GGA-PBEsol run on monoclinic VNiGe(010) surface (P21/m, monoclinic), 12.1 Å film finished: N(E) within ~0.2 eV of EF = 0.777 states/eV per atom